Calculated properties

1. Mo$_3$WSe$_6$Te$_2$ (No. 156), +2% uniaxial strain along [1-100]: rev-vdW-DF2 lattice parameter a 3.406 Å, unit cell dimension c 26.50 Å, calculated density 7.582 g/cm3, mean nearest-neighbor separation 2.577 Å, shortest Se–neighbor distance in the first coordination shell 2.542 Å, longest Se–X distance (X = first-shell neighbor) 2.575 Å
2. Rh$_4$PdNiS$_8$ (No. 216), at 3 GPa: GGA-PBE lattice parameter a 9.769 Å, calculated density 5.936 g/cm3, mean nearest-neighbor separation 2.281 Å, shortest Rh–neighbor distance in the first coordination shell 2.354 Å, longest Rh–X distance (X = first-shell neighbor) 2.379 Å, volume change -2.328 %